{"formula": "ScMn4Al8", "sg": "I4/mmm", "xc": "DFT (r2SCAN)", "average energy of a set of vacancies [eV]": 1.91}
{"formula": "Zn₄Ni₄Sr₃", "sg": "I-43m", "xc": "DFT (r2SCAN)", "average energy of a set of vacancies [eV]": 1.06}
{"formula": "Fe7Co4Ga", "sg": "P-1", "xc": "DFT (r2SCAN)", "average energy of a set of vacancies [eV]": 1.43}
{"formula": "In₄Ba₉", "sg": "I4/m", "xc": "DFT (r2SCAN)", "average energy of a set of vacancies [eV]": 0.81}
{"formula": "ZnRu₂U", "sg": "P4/mmm", "xc": "DFT-PBEsol", "average energy of a set of vacancies [eV]": 1.68}
{"formula": "AlFe", "sg": "P4/mmm", "xc": "DFT (r2SCAN)", "average energy of a set of vacancies [eV]": 1.61}
{"formula": "Dy5Co2Ru", "sg": "I4/mcm", "xc": "DFT (r2SCAN)", "average energy of a set of vacancies [eV]": 1.23}
{"formula": "fluorite-type Al₂Cu", "sg": "Fm-3m", "xc": "DFT-PBEsol", "average energy of a set of vacancies [eV]": 1.82}
{"formula": "Ni₃Er₄Ge", "sg": "Pmm2", "xc": "DFT (r2SCAN)", "average energy of a set of vacancies [eV]": 1.51}
{"formula": "WSi", "sg": "P4/nmm", "xc": "DFT (r2SCAN)", "average energy of a set of vacancies [eV]": 2.96}
{"formula": "CoYSi₂", "sg": "Cmcm", "xc": "DFT (r2SCAN)", "average energy of a set of vacancies [eV]": 1.84}
{"formula": "UIrSn", "sg": "P-62m", "xc": "DFT (r2SCAN)", "average energy of a set of vacancies [eV]": 1.63}
{"formula": "fluorite-type NiSi₂", "xc": "DFT (r2SCAN)", "average energy of a set of vacancies [eV]": 0.70}
{"formula": "MoSi2-type Ni₂Ta", "xc": "DFT (r2SCAN)", "average energy of a set of vacancies [eV]": 2.34}
{"formula": "Co3Al2B2", "sg": "Cmmm", "xc": "DFT (r2SCAN)", "average energy of a set of vacancies [eV]": 0.64}
{"formula": "Cu₈PdSc₃", "sg": "R-3m", "xc": "DFT (r2SCAN)", "average energy of a set of vacancies [eV]": 1.21}